First-principles data

Formula, Symmetry, Case, Theory, Result, measured
Mg14MnIn, P-6m2, -, DFT-r2SCAN, calculated density 2.42 g cm⁻³; E_compound − E_competing phases 24 meV/atom; crystal binding energy relative to isolated atoms 1.85 eV/atom; density of states at the Fermi energy 0.36 per eV per atom, -
Bi15NiTi15SbO56, C2, -, DFT-r2SCAN, calculated density 7.21 g cm⁻³; E_compound − E_competing phases 48 meV/atom; crystal binding energy relative to isolated atoms 5.40 eV/atom, -
ZnHfN2, P3m1, -, r²SCAN+rVV10, calculated density 9.43 g cm⁻³; E_compound − E_competing phases -68 meV/atom; crystal binding energy relative to isolated atoms 5.74 eV/atom, -
Hf6C5, C2/m, no spin, DFT-r2SCAN, calculated density 12.51 g cm⁻³; crystal binding energy relative to isolated atoms 7.97 eV/atom; density of states at the Fermi energy 0.206 per eV per atom, -
marcasite-type RuSb2, Pnnm, -, r²SCAN+rVV10, calculated density 8.97 g cm⁻³; E_compound − E_competing phases -153 meV/atom; crystal binding energy relative to isolated atoms 4.39 eV/atom, "density 9.063 g/cm³ (loellingite, 298 K)"
VO2Br, P2_1/m, -, r²SCAN+rVV10, calculated density 3.85 g cm⁻³; E_compound − E_competing phases 7 meV/atom; crystal binding energy relative to isolated atoms 5.04 eV/atom, -
LaTh2C6, C2/c, -, DFT-r2SCAN, calculated density 7.71 g cm⁻³; E_compound − E_competing phases 7 meV/atom; crystal binding energy relative to isolated atoms 7.19 eV/atom; density of states at the Fermi energy 0.33 per eV per atom, -
Sc2PbB3, P-3m1, -, r²SCAN+rVV10, calculated density 6.55 g cm⁻³; E_compound − E_competing phases 86 meV/atom; crystal binding energy relative to isolated atoms 5.77 eV/atom; density of states at the Fermi energy 0.41 per eV per atom, -
Cs3Pt6Ge4Si2, Fmmm, -, DFT-r2SCAN, calculated density 8.12 g cm⁻³; E_compound − E_competing phases 34 meV/atom; crystal binding energy relative to isolated atoms 4.60 eV/atom; density of states at the Fermi energy 0.27 per eV per atom, -
PbLa2S4, I-42d, -, r²SCAN+rVV10, calculated density 6.03 g cm⁻³; E_compound − E_competing phases 4 meV/atom; crystal binding energy relative to isolated atoms 5.39 eV/atom, -
PbH6C2P2O6, P63, -, r²SCAN+rVV10, calculated density 3.05 g cm⁻³; E_compound − E_competing phases 196 meV/atom; crystal binding energy relative to isolated atoms 4.43 eV/atom, -
NiCuGe2, Pmma, -, DFT-r2SCAN, calculated density 7.69 g cm⁻³; E_compound − E_competing phases 74 meV/atom; crystal binding energy relative to isolated atoms 4.13 eV/atom; density of states at the Fermi energy 0.44 per eV per atom, -
CsRbPdTeO5, P21/m, -, DFT-r2SCAN, calculated density 5.82 g cm⁻³; crystal binding energy relative to isolated atoms 3.74 eV/atom, -
BaLa2O4, Cmc21, -, r²SCAN+rVV10, calculated density 6.40 g cm⁻³; crystal binding energy relative to isolated atoms 6.54 eV/atom, -
Cu29Se16, P1, -, DFT-r2SCAN, calculated density 6.41 g cm⁻³; E_compound − E_competing phases 28 meV/atom; crystal binding energy relative to isolated atoms 3.55 eV/atom; density of states at the Fermi energy 0.34 per eV per atom, -
Ta7Ru16Al9, P4/mmm, -, DFT-r2SCAN, calculated density 11.29 g cm⁻³; E_compound − E_competing phases 4 meV/atom; density of states at the Fermi energy 0.21 per eV per atom, -
LiAlGeSiN4, I-4, -, DFT-r2SCAN, calculated density 3.91 g cm⁻³; E_compound − E_competing phases 43 meV/atom; crystal binding energy relative to isolated atoms 5.13 eV/atom, -
Ca3Sc2Sn3, P6_3/mcm, -, DFT-r2SCAN, calculated density 4.19 g cm⁻³; E_compound − E_competing phases 66 meV/atom; crystal binding energy relative to isolated atoms 3.72 eV/atom; density of states at the Fermi energy 0.35 per eV per atom, -
PdSbS, Pca2_1, -, r²SCAN+rVV10, calculated density 7.18 g cm⁻³; E_compound − E_competing phases 29 meV/atom; crystal binding energy relative to isolated atoms 3.85 eV/atom; density of states at the Fermi energy 0.53 per eV per atom, -
Ga2Al2GeSb2Te, P222, -, r²SCAN+rVV10, calculated density 4.79 g cm⁻³; crystal binding energy relative to isolated atoms 3.44 eV/atom, -
Li4WO5, P-1, -, r²SCAN+U, calculated density 5.46 g cm⁻³; E_compound − E_competing phases -48 meV/atom, -
RbNaCdTe2, Cmc2_1, -, r²SCAN+rVV10, calculated density 4.62 g cm⁻³; E_compound − E_competing phases -30 meV/atom; crystal binding energy relative to isolated atoms 2.65 eV/atom, -
Cs2KCu44Ag6, P-3, -, DFT-r2SCAN, calculated density 7.00 g cm⁻³; E_compound − E_competing phases 39 meV/atom; crystal binding energy relative to isolated atoms 3.56 eV/atom; density of states at the Fermi energy 0.32 per eV per atom, -
BaPd, P6_3/mmc, -, DFT-r2SCAN, calculated density 5.22 g cm⁻³; E_compound − E_competing phases 67 meV/atom; crystal binding energy relative to isolated atoms 3.59 eV/atom; density of states at the Fermi energy 0.33 per eV per atom, -